## a Si dangling bond (backed by three C) near the interface of SiO2 on the polar faces of 4H-SiC (model 2), 0.8 Å into the 4H-SiC from interface 1, the Si face, (0001), of 4H-SiC against SiO2
HISS results
remark: one site in one model; the same calculation in HSE06 failed its lab check
trap energy ET − EV for the +1/0 transition, with EV of 4H-SiC: 2.07 eV
trap energy ET − EV for the 0/-1 transition, with EV of 4H-SiC: 3.43 eV